PBEsol on r²SCAN+rVV10 geometries run on a free-standing (101) film of 5 cation layers cut from tetragonal (P42/nmc) HfO2, indexed on a 3.6 × 3.6 × 5.2 Å cell, with 2 H2O taken up on each face per 45 Å² cell (remark: not checked against measurements) finished: relative energy of the parent bulk polymorph, referenced to bulk monoclinic P21/c = 134.8 meV per cation
r²SCAN on r²SCAN+rVV10 geometries run on a free-standing (010) film of 6 cation layers cut from polar orthorhombic (Pca21) ZrO2, polar axis c, with 2 × (O replaced by 2 F) on each face per 27 Å² cell (remark: not checked against measurements) finished: relative energy of the parent bulk polymorph, referenced to bulk monoclinic P21/c = 50.0 meV per cation
r²SCAN on r²SCAN+rVV10 geometries run on substrate-free Hf₀.₅Zr₀.₅O₂ film with a thickness of 5 cation layers, cut parallel to the (111) plane of the polar Pca21 crystal, P along c, Hf and Zr ordered on alternate planes, F substituted for 4 O per 45 Å² on each face, 2 F per O removed (remark: not checked against measurements) finished: relative energy of the parent bulk polymorph, referenced to bulk monoclinic P21/c = 54.6 meV per cation, vacuum level of the positively polarized surface relative to the negatively polarized surface = -0.69 eV